First-principles data

Within r2SCAN, Mg2Sb3As (C2) (remark: doubtful) is found to have a hole mass (harmonic mean over directions) of 0.329 m_e.